DFT results

crystal; symmetry; functional; result
BaSnPoO6; P312; r²SCAN+SOC; "SOC-induced valence-band spin splitting 27 meV; spin splitting of the conduction band 0.00 meV"
HfHSeBr; R3m; r²SCAN+SOC; "SOC-induced valence-band spin splitting 220 meV; spin splitting of the conduction band 110 meV"
La2Zr2O5Te2; I4/mmm; r²SCAN+SOC; "SOC-induced valence-band spin splitting 0.00 meV; VB spin-splitting coefficient α 0.00 eV Å; spin splitting of the conduction band 0.00 meV; spin-splitting coefficient α_CB 0.00 eV Å"
AsSeS; P21; r²SCAN+SOC; "SOC-induced valence-band spin splitting 69 meV; VB spin-splitting coefficient α 0.49 eV Å; spin splitting of the conduction band 32 meV"
BaGa2O3S; Imm2; r²SCAN+SOC; "SOC-induced valence-band spin splitting 3 meV; spin splitting of the conduction band 0.00 meV"
ZnMoO4; P21/c; r²SCAN+SOC; "SOC-induced valence-band spin splitting 0.00 meV; VB spin-splitting coefficient α 0.00 eV Å; spin splitting of the conduction band 0.00 meV; spin-splitting coefficient α_CB 0.00 eV Å"
C8H12N2O4; P-1; r²SCAN+SOC; "SOC-induced valence-band spin splitting 0.00 meV; VB spin-splitting coefficient α 0.00 eV Å; spin splitting of the conduction band 0.00 meV; spin-splitting coefficient α_CB 0.00 eV Å"
AuIn5Se8; C2; r²SCAN+SOC; "SOC-induced valence-band spin splitting 2 meV; VB spin-splitting coefficient α 0.43 eV Å; spin splitting of the conduction band 0.00 meV; spin-splitting coefficient α_CB 0.13 eV Å"
C9H6O4; P21/c; r²SCAN+SOC; "SOC-induced valence-band spin splitting 0.00 meV; VB spin-splitting coefficient α 0.00 eV Å; spin splitting of the conduction band 0.00 meV; spin-splitting coefficient α_CB 0.00 eV Å"
Rb3AsO4; Pnma; r²SCAN+SOC; "SOC-induced valence-band spin splitting 0.00 meV; VB spin-splitting coefficient α 0.00 eV Å; spin splitting of the conduction band 0.00 meV; spin-splitting coefficient α_CB 0.00 eV Å"
HfP2S8; P-4n2; r²SCAN+SOC; "SOC-induced valence-band spin splitting 1 meV; spin splitting of the conduction band 8 meV"
TlCeO(PO4); C2/c; r²SCAN+SOC; "SOC-induced valence-band spin splitting 0.00 meV; VB spin-splitting coefficient α 0.00 eV Å; spin splitting of the conduction band 0.00 meV; spin-splitting coefficient α_CB 0.00 eV Å"
CsCaInCl6; P312; r²SCAN+SOC; "SOC-induced valence-band spin splitting 0.00 meV; spin splitting of the conduction band 0.00 meV"
RbK2Mg2Cl7; I4/mmm; r²SCAN+SOC; "SOC-induced valence-band spin splitting 0.00 meV; VB spin-splitting coefficient α 0.00 eV Å; spin splitting of the conduction band 0.00 meV; spin-splitting coefficient α_CB 0.00 eV Å"
Li2PbCdBr6; R3; r²SCAN+SOC; "SOC-induced valence-band spin splitting 96 meV; spin splitting of the conduction band 96 meV; spin-splitting coefficient α_CB 0.41 eV Å"
NaMg2RuH7; P63/mmc; r²SCAN+SOC; "SOC-induced valence-band spin splitting 0.00 meV; VB spin-splitting coefficient α 0.00 eV Å; spin splitting of the conduction band 0.00 meV; spin-splitting coefficient α_CB 0.00 eV Å"
C15H13N3O5; P-1; r²SCAN+SOC; "SOC-induced valence-band spin splitting 0.00 meV; VB spin-splitting coefficient α 0.00 eV Å; spin splitting of the conduction band 0.00 meV; spin-splitting coefficient α_CB 0.00 eV Å"
Ca5Sn2N6; C2/m; r²SCAN+SOC; "SOC-induced valence-band spin splitting 0.00 meV; VB spin-splitting coefficient α 0.00 eV Å; spin splitting of the conduction band 0.00 meV; spin-splitting coefficient α_CB 0.00 eV Å"
Ca6N2Te3; R-3c; r²SCAN+SOC; "SOC-induced valence-band spin splitting 0.00 meV; VB spin-splitting coefficient α 0.00 eV Å; spin splitting of the conduction band 0.00 meV; spin-splitting coefficient α_CB 0.00 eV Å"
Ca7V3N9; P21/m; r²SCAN+SOC; "SOC-induced valence-band spin splitting 0.00 meV; VB spin-splitting coefficient α 0.00 eV Å; spin splitting of the conduction band 0.00 meV; spin-splitting coefficient α_CB 0.00 eV Å"
K2NaScAs2; Ibam; r²SCAN+SOC; "SOC-induced valence-band spin splitting 0.00 meV; VB spin-splitting coefficient α 0.00 eV Å; spin splitting of the conduction band 0.00 meV; spin-splitting coefficient α_CB 0.00 eV Å"
ScInWO6; P-31c; r²SCAN+SOC; "SOC-induced valence-band spin splitting 0.00 meV; VB spin-splitting coefficient α 0.00 eV Å; spin splitting of the conduction band 0.00 meV; spin-splitting coefficient α_CB 0.00 eV Å"
BaAg2HfS4; I222; r²SCAN+SOC; "SOC-induced valence-band spin splitting 0.00 meV; VB spin-splitting coefficient α 0.10 eV Å; spin splitting of the conduction band 25 meV"
BaBe(PO4)F; Cc; r²SCAN+SOC; "SOC-induced valence-band spin splitting 19 meV; VB spin-splitting coefficient α 0.16 eV Å; spin splitting of the conduction band 0.00 meV"
ZnSe2O5; Pbcn; r²SCAN+SOC; "SOC-induced valence-band spin splitting 0.00 meV; VB spin-splitting coefficient α 0.00 eV Å; spin splitting of the conduction band 0.00 meV; spin-splitting coefficient α_CB 0.00 eV Å"
Ag2In2GeSe6; Cc; r²SCAN+SOC; "SOC-induced valence-band spin splitting 0.00 meV; VB spin-splitting coefficient α 0.08 eV Å; spin splitting of the conduction band 0.00 meV; spin-splitting coefficient α_CB 0.06 eV Å"
KLiICl; P3m1; r²SCAN+SOC; "SOC-induced valence-band spin splitting 0.00 meV; spin splitting of the conduction band 0.00 meV"
K-struvite (KMgPO4·6H2O); -; r²SCAN+SOC; "SOC-induced valence-band spin splitting 2 meV; spin splitting of the conduction band 0.00 meV"
CuHfNS; R-3m; r²SCAN+SOC; "SOC-induced valence-band spin splitting 0.00 meV; VB spin-splitting coefficient α 0.00 eV Å; spin splitting of the conduction band 0.00 meV; spin-splitting coefficient α_CB 0.00 eV Å"
Rb2Ba3Cu2Sb2S10; C2/m; r²SCAN+SOC; "SOC-induced valence-band spin splitting 0.00 meV; VB spin-splitting coefficient α 0.00 eV Å; spin splitting of the conduction band 0.00 meV; spin-splitting coefficient α_CB 0.00 eV Å"
La2Ti3O9; C2/m; r²SCAN+SOC; "SOC-induced valence-band spin splitting 0.00 meV; VB spin-splitting coefficient α 0.00 eV Å; spin splitting of the conduction band 0.00 meV; spin-splitting coefficient α_CB 0.00 eV Å"
ZnTiSb2O6; Pm; r²SCAN+SOC; "SOC-induced valence-band spin splitting 14 meV; spin splitting of the conduction band 0.00 meV"